Neutral antisite Mg on the Al sublattice in AlMg3Pt2Y3 [P31m, no. 157] (cell size N_atoms = 54) was studied in DFT (r2SCAN), where its N(E) within ~0.4 eV of E_F equals 0.656 states/eV per atom.

AgAu5Pd2 [Pbam, no. 55] was studied in hybrid DFT (HSE06), where its N(E) within ~0.4 eV of E_F equals 0.234 states/eV per atom.

Neutral antisite In on the Ga sublattice (4-fold site) in Ga3InMg4Sr2 [P-4m2, no. 115] (cell size N_atoms = 30) was studied in DFT (r2SCAN), where its N(E) within ~0.4 eV of E_F equals 0.485 states/eV per atom.

Neutral antisite Ag on the Cu sublattice in AgCu4In [F-43m, no. 216] (cell size N_atoms = 24) was studied in DFT (r2SCAN), where its N(E) within ~0.4 eV of E_F equals 0.331 states/eV per atom.

The neutral B vacancy (site 3 of 3) in B4MoNbTa2 [Amm2, no. 38] (cell size N_atoms = 24) was studied in r2SCAN+SOC, where its N(E) within ~0.4 eV of E_F equals 0.256 states/eV per atom.

Within r2SCAN+D3(BJ), C on the P site in B8 AlP (1 out of 18) is found to have a N(E) within ~0.4 eV of E_F of 0.220 states/eV per atom.

Ge on the Sn site (site 2 of 3) in Cu3La2PdSn4 [C222, no. 21] (1 out of 12) was studied in DFT (r2SCAN), where its N(E) within ~0.4 eV of E_F equals 0.417 states/eV per atom.

Fe2Pt3 [Fdd2, no. 43] was studied in r2SCAN+rVV10, where its N(E) within ~0.4 eV of E_F equals 0.659 states/eV per atom, its DOS spin polarization near E_F equals -51.61 % and its maximum site-projected spin moment equals 3.391 μB.

Within DFT-PBEsol, the neutral S vacancy in CrNi3S4 [P-43m, no. 215] (cell size N_atoms = 32) is found to have a N(E) within ~0.4 eV of E_F of 0.732 states/eV per atom, a DOS spin polarization near E_F of -0.07 %, a net μ_spin per cell of 1.734 μB and a maximum site-projected spin moment of 1.190 μB.

CrFe3V4 [P4/mmm, no. 123] was studied in r2SCAN+rVV10 (remark: doubtful), where its N(E) within ~0.4 eV of E_F equals 0.657 states/eV per atom, its DOS spin polarization near E_F equals 10.65 % and its maximum site-projected spin moment equals 2.598 μB.

Within DFT-PBEsol, the neutral Ru vacancy (site 1 of 2) in Ca2O7Ru2 [Imma, no. 74] (cell size N_atoms = 44) is found to have a N(E) within ~0.4 eV of E_F of 0.578 states/eV per atom, a DOS spin polarization near E_F of 13.05 %, a net μ_spin per cell of 4.736 μB and a maximum site-projected spin moment of 1.153 μB.

As on the Sb site (site 1 of 3) in AuNi3Sb4Sr2 [C222, no. 21] (1 out of 12) was studied in DFT (r2SCAN), where its N(E) within ~0.4 eV of E_F equals 0.481 states/eV per atom.

Cd on the Au site (next to 6 Ag and 6 Au) in Ag2Au7 [P-31m, no. 162] (1 out of 21) was studied in HSE12 (remark: doubtful), where its N(E) within ~0.4 eV of E_F equals 0.242 states/eV per atom.

Within hybrid DFT (HSE06), a neutral Pt vacancy in Ir3PtAl4 [P4/mmm] (32-atom cell) is found to have a N(E) within ~0.4 eV of E_F of 0.148 states/eV per atom.

Within r2SCAN+SOC, Na on the Zr site in AsHfPZr [P6_3mc, no. 186] (1 out of 8) is found to have a N(E) within ~0.4 eV of E_F of 0.323 states/eV per atom.

A neutral Ru-on-Ir antisite in Mo5RuIrAl [Pmm2] (32-atom cell) was studied in hybrid DFT (HSE06), where its N(E) within ~0.4 eV of E_F equals 0.440 states/eV per atom.